Simulation summary

Sc3HfSn2N2 (P3m1) by r2SCAN => density of states within about 0.2 eV of the Fermi level 0.352 states/eV per atom
W2Mo2Ru3Pt (#35) by OFR2 => density of states within about 0.2 eV of the Fermi level 0.925 states/eV per atom
Ti2GeC MAX phase by LDA => density of states within about 0.2 eV of the Fermi level 0.406 states/eV per atom
Mg3Y3Zn2Al (#189) by HSE06 => density of states within about 0.2 eV of the Fermi level 0.388 states/eV per atom
SnTe3 (#123) by WC (remark: doubtful: the k-mesh, or the interpolation on it, may be too coarse) => density of states within about 0.2 eV of the Fermi level 0.485 states/eV per atom, mean Fermi velocity 10.00 10⁵ m/s
Ti4AsInN2 (#187), same cell size and shape as Ti4AuInN2 by optB88-vdW => density of states within about 0.2 eV of the Fermi level 0.644 states/eV per atom
Nb2CuCS2 (#156), pressure: 2.5 GPa by PBEsol => density of states within about 0.2 eV of the Fermi level 0.279 states/eV per atom
FeNi2Cu (#123), same cell size and shape as FePd2Cu by PBEsol => density of states within about 0.2 eV of the Fermi level 0.948 states/eV per atom, mean Fermi velocity 3.282 10⁵ m/s, spin polarisation near the Fermi level -60.74 %, largest spin moment on one atom 2.901 μB
TaTi3Si4 (#6) by rMS-RPBEl => density of states within about 0.2 eV of the Fermi level 0.480 states/eV per atom
Ag5Sn (#155), biaxial ε∥ = +1.2%, (10-10) plane by r2SCAN => density of states within about 0.2 eV of the Fermi level 0.266 states/eV per atom, energy relative to the unstrained cell 1.849 meV/atom, mean in-plane stress, positive in tension 1.419 GPa
InAgSSe (#166), same cell size and shape as YAgSSe by PBEsol => density of states within about 0.2 eV of the Fermi level 0.274 states/eV per atom
Hf2Ta3Pt (#166), same cell size and shape as Hf2V3Pt by MS2 => density of states within about 0.2 eV of the Fermi level 0.590 states/eV per atom